Calculated properties

crystal, symmetry, functional, remark, result
chalcopyrite BeGeAs2, -, HISS, -, theoretical energy gap 1.60 eV
ZnSc2O, R3m, MACE-MPA-0 (machine-learned potential), -, compression modulus 113 GPa
tetragonal Nb2CuSn, "P4/mmm, tetragonal", LAK, doubtful, average Fermi velocity 5.063 10⁵ m/s
trigonal CsMgBiBr6, "P312, trigonal", LDA, without LO-TO splitting, highest optical phonon frequency at Γ 253 cm⁻¹